{"formula": "WCu2Ni", "sg": "I4/mmm", "xc": "HISS", "mean atomic volume [Å3/atom]": 12.1}
{"formula": "Ba2PdO4", "sg": "Cmmm", "xc": "DFT (r2SCAN)", "mean atomic volume [Å3/atom]": 19.4}
{"formula": "BGaAlP3", "sg": "P3m1", "xc": "MACE-MPA-0 (machine-learned potential)", "mean atomic volume [Å3/atom]": 17.7}
{"formula": "BeCu2SnTe4", "sg": "I-4", "xc": "SCAN+rVV10", "mean atomic volume [Å3/atom]": 26.4}
{"formula": "Ti3Cu4Sn2", "sg": "P-62m", "xc": "hybrid DFT (HSE06)", "mean atomic volume [Å3/atom]": 16.0}
{"formula": "Zr3HfTi2Ge2Si", "sg": "Amm2", "xc": "DFT (r2SCAN)", "mean atomic volume [Å3/atom]": 18.5}
{"formula": "Ag8Ge", "sg": "I4/mmm", "xc": "hybrid DFT (HSE06)", "mean atomic volume [Å3/atom]": 17.7}
{"formula": "GeSi2", "sg": "Imma", "case": "-1% (001) biaxial strain", "xc": "Tersoff (force field)", "mean atomic volume [Å3/atom]": 20.6}